First-principles data

MgTaSbO₆ (#143)
functional: r²SCAN+rVV10
calculated density: 6.89 g/cm³
E_hull (compound itself excluded from the hull): 33 meV per atom
energy of cohesion: 5.91 eV/atom

AgSc(TeO₃)₂ (#147)
functional: DFT (r2SCAN)
calculated density: 4.75 g/cm³
energy of cohesion: 4.41 eV/atom

TiP₃N₆ (#5)
functional: r²SCAN+rVV10
calculated density: 3.46 g/cm³
E_hull (compound itself excluded from the hull): 88 meV per atom
energy of cohesion: 5.15 eV/atom

Cu₂Hg₂SnSe₄Cl₂ (#1), no spin
functional: r²SCAN+rVV10
calculated density: 6.43 g/cm³
energy of cohesion: 2.81 eV/atom